Compound & Symmetry & Theory & Result \\
\hline
LiAcSbH & #156 & r2SCAN with spin–orbit coupling & magnitude of the valence-band spin splitting 0.00 meV; energy separation of the spin-split conduction bands 0.00 meV; conduction-band spin-splitting constant α 0.11 eV Å \\
K2In2GeO6 & #12 & r2SCAN with spin–orbit coupling & magnitude of the valence-band spin splitting 0.00 meV; VB spin-splitting coefficient α 0.00 eV Å; energy separation of the spin-split conduction bands 0.00 meV; conduction-band spin-splitting constant α 0.00 eV Å \\
BiSbBr6 & C2 & HSE & calculated energy band gap 2.97 eV \\
TaNbP2 (tantalum niobium phosphide) & #44 & r²SCAN & average Bader volume of Ta 14.1 Å3; average Bader volume of Nb 13.8 Å3; average Bader volume of P 17.8 Å3 \\
SrAu3Ga5 & Cmcm & r²SCAN & ρλ figure of merit along the worst transport axis 31.6 ×10⁻¹⁶ Ω m² \\
K11Mn4O16 (potassium manganese oxide) & #121 & r2SCAN+U & net magnetic moment μ 0.23 μ_B/atom \\
NiAuF & Pmn21 & r²SCAN & density of states at the Fermi level 0.27 per eV per atom \\
KLiBaF4 (potassium lithium barium fluoride) & #63 & r²SCAN & Bader partial charge averaged over K sites 0.88 e; Bader partial charge averaged over Li sites 0.91 e; Bader partial charge averaged over Ba sites 1.70 e; Bader partial charge averaged over F sites -0.87 e \\